| Compound | Space group | System | Method | Result |
|---|---|---|---|---|
| TiAuB | Cmcm, No. 63 | 197Au Mössbauer spectroscopy | DFT-r2SCAN | quadrupole splitting (Au) -1.31 mm/s; field gradient Vzz (Au) -12.3 ×10²¹ V/m²; field gradient's asymmetry (Au) 0.13 |
| Sr2Mg6Au3 | P-62m, No. 189 | 197Au Mössbauer spectroscopy | DFT-r2SCAN | quadrupole splitting (Au) -0.95 mm/s; field gradient Vzz (Au) -8.79 ×10²¹ V/m²; field gradient's asymmetry (Au) 0.38 |
| LaMg2AuIn | I4mm | 197Au Mössbauer spectrum | DFT-r2SCAN | quadrupole splitting (Au) -0.62 mm/s; field gradient Vzz (Au) -5.84 ×10²¹ V/m²; field gradient's asymmetry (Au) 0.00 |
| La8IrGe2 | C2/m, No. 12 | 193Ir Mössbauer spectroscopy | DFT-r2SCAN | quadrupole splitting (Ir) 1.85 mm/s; field gradient Vzz (Ir) 10.5 ×10²¹ V/m²; field gradient's asymmetry (Ir) 0.96 |
| Ba4SrAu2O8 | I4/mmm, No. 139 | 197Au Mössbauer spectroscopy | DFT-r2SCAN | quadrupole splitting (Au) 1.94 mm/s; field gradient Vzz (Au) 18.3 ×10²¹ V/m²; field gradient's asymmetry (Au) 0.00 |
| Ca2IrAg | P4/mmm | 193Ir Mössbauer spectrum | DFT-r2SCAN | quadrupole splitting (Ir) 2.08 mm/s; field gradient Vzz (Ir) 13.5 ×10²¹ V/m²; field gradient's asymmetry (Ir) 0.00 |
| Au2Zn7 | P-3m1, No. 164 | 197Au Mössbauer spectroscopy | DFT-r2SCAN | quadrupole splitting (Au) -0.01 mm/s |
| SrAuTeO6 | C2, No. 5 | 197Au Mössbauer spectroscopy | DFT-r2SCAN | quadrupole splitting (Au) -1.11 mm/s; field gradient Vzz (Au) -9.64 ×10²¹ V/m²; field gradient's asymmetry (Au) 0.72 |